DFT results

Calculations on the gas-phase dissociative ionization e⁻ + MgEtCl → MgEt + Cl⁺ + 2 e⁻ with r2SCAN-D4//ωB97X-D3(BJ) (remark: not checked against measurements) yield a 0 K thermochemical threshold energy of 17.83 eV. With r2SCAN+rVV10, we obtain for the etch step (*O)3Si(OH) + HF(g) + H2O(g) → (*O)3SiF + H2O(g) + H2O(g) (HF replacing OH, with H2O as the proton's relay) on SiO2 (amorphous, free surface OH: 1.4 nm⁻²) (at the Si that starts bonded to O at 1.62, O at 1.64, O at 1.64 and O at 1.66 Å, whose 1.62 Å bond breaks, 1.45 nm² cell) (remark: one patch of a glass that a learned potential made; one site of one small amorphous model; other bonds change too; the surface is metastable, as it has a lower form) an E_HOMO of the reacted slab (E_vac = 0, any gas product removed) of -8.04 eV, an E_LUMO − E_vac of the slab (after the step, any gaseous product desorbed) of -2.20 eV and a change in supercell dipole along the outward surface normal, from the pre-reaction surface to the post-reaction surface free of gaseous products of 0.00 e Å. Calculations on the reaction Mo(CH3)Cl4* + H* → MoCl4* + CH4* on Mo(321) with RPBE//rev-vdW-DF2 (remark: the barrier may be far too high, as the path may not begin at the reactant's lowest pose) yield a transition-state energy relative to the separately adsorbed reactants of 1.50 eV. With r2SCAN, we obtain for an O atom (bonded to 2 In and 1 Zn; 1.65 Å from the defect) at interstitial H (charge +1; as a hydroxyl; nearest metals Zn at 2.5 Å, In at 2.7 Å, In at 2.7 Å, In at 2.7 Å and Zn at 2.9 Å) in amorphous oxide with a metal composition of In:Ga:Zn = 2:1:3 (remark: not checked against measurements; a learned potential made the glass; includes a lasting rearrangement of the glass; without the cell's charged background, about 0.2 eV higher per unit of positive charge; with the core hole its sign may differ) an initial-state chemical shift of the O 1s binding energy from its mean in the defect-free film of -0.11 eV and an initial-state ΔBE(O 1s) vs. the same atom without the defect of 0.05 eV. Calculations on the gas-phase oxidative addition Rh(Me-amd)(CO)2 + H2 → RhH2(Me-amd)(CO)2 (Me-amd: N,N'-dimethylacetamidinate) with PW6B95-D3(BJ)//ωB97X-D3(BJ) (remark: the same calculation in ωB97M-V missed its lab check on transition metals' reaction enthalpies) yield an enthalpy of reaction at 298 K of 45.2 kJ mol⁻¹. With rev-vdW-DF2//r2SCAN+rVV10, we obtain for the reaction SiMe2(NMe2)2 → C6H17N2Si* + H* (by C-H scission, with the H going to the surface's N; SiMe2(NMe2)2 = bis(dimethylamino)dimethylsilane) on pristine TiN(100) (1.16 nm² cell) (remark: r2SCAN+rVV10 missed its lab check on barriers) an energy barrier with respect to the adsorbed state of 1.30 eV and an apparent activation energy relative to the separated reactants of 0.12 eV. Calculations on the gas-phase silylation TiCpCl3 + SiH4 → Ti(SiH3)Cl3 + CpH with transition-state theory with Eckart tunneling on r2SCAN-D4//ωB97X-D3(BJ) (remark: not checked against measurements) yield a log10(k_∞/cm³ molecule⁻¹ s⁻¹) at 100 °C of -48.1, a log10(k_∞/cm³ molecule⁻¹ s⁻¹) at 200 °C of -40.9, a log10(k_∞/cm³ molecule⁻¹ s⁻¹) at 300 °C of -36.1 and a log10(k_∞/cm³ molecule⁻¹ s⁻¹) at 400 °C of -32.7. Calculations on a 4-atom Cu cluster on bare GaN(10-10) (unreacted with the surface) with PBEsol (remark: the same calculation in r2SCAN+rVV10 missed its lab check; the flat form isn't level) yield an energy of the heaped or upright form less the flat-lying form of 0.56 eV.